Simulation summary

1. TiW$_2$O$_8$ (space group C2/c): HSE06 with spin-orbit coupling where it matters, over all directions electron effective mass m* 1.77 m_e
2. Li2Co3B2 (space group Pbam), (110) surface: the study of adsorption in HSE06 (starting from r²SCAN's structures) H adsorption energy (HSE06) -0.98 eV